Computed values

| Compound | Symmetry | Case | Functional | Remark | Result |
|---|---|---|---|---|---|
| NbOTe | - | sheet | PBEsol | doubtful | work function Φ 4.47 eV |
| GeZr<sub>4</sub>O<sub>10</sub> | I4/mmm | at 8 GPa | PBEsol | - | volume strain ε<sub>V</sub> -3.042 % |